Computed values

Sr7Mn4O15 (P21/c) by r²SCAN+U -> mean Bader basin volume (Sr) 16.3 Å³, mean Bader basin volume (Mn) 6.5 Å³, mean Bader basin volume (O) 13.4 Å³
RbMnAs (P4/nmm) by r²SCAN+rVV10 -> electrons per atom (filled shells, As 4p) 4.6, band centre from the valence band top (filled shells, As 4p) -2.20 eV
Tl3SmSc2Te6 (C2/m) by r²SCAN+rVV10 shifted to the HSE06 gap -> refractive index at 589 nm (at 6° from c) 3.82, refractive index at 589 nm (along b) 3.85, refractive index at 589 nm (nearly perpendicular to the bc plane) 3.86
La3Ge3Si (Imm2, No. 44) by DFT (r2SCAN) -> states at the Fermi level per eV per atom of its element (La 5d) 0.62, states at the Fermi level per eV per atom of its element (La 4f) 0.094, states at the Fermi level per eV per atom of its element (Ge 4s) 0.030, states at the Fermi level per eV per atom of its element (Ge 4p) 0.27, states at the Fermi level per eV per atom of its element (Si 3p) 0.21
SnInSe3 (P-1, No. 2) by r²SCAN+rVV10 -> elastic constant (C24) -3.2 GPa, elastic constant (C25) 0.6 GPa, elastic constant (C26) -2.2 GPa, elastic constant (C34) -22.9 GPa, elastic constant (C35) -2.2 GPa, elastic constant (C36) 1.4 GPa
C11H10MoNO4Pt (P-1) by r²SCAN+rVV10 -> electrons per atom (filled shells, N 2p) 3.0, band centre from the valence band top (filled shells, N 2p) -4.99 eV, electrons per atom (filled shells, H 1s) 0.6, band centre from the valence band top (filled shells, H 1s) -6.17 eV, electrons per atom (filled shells, Mo 4d) 5.1, band centre from the valence band top (filled shells, Mo 4d) -2.51 eV
Nb2WCr (P4/mmm) by DFT (r2SCAN) -> field gradient Vzz (Nb) -2.70 ×10²¹ V/m², field gradient's asymmetry (Nb) 0.77, quadrupole coupling size (Nb) 20.9 MHz, highest NQR line (Nb) 3.30 MHz, field gradient Vzz (W) -5.57 ×10²¹ V/m², field gradient's asymmetry (W) 0.00
Cu3PtCa2Ge4 (P-4m2, No. 115) by DFT (r2SCAN) -> interband ε2 (3 eV) 8.0, interband ε2 (5 eV) 7.8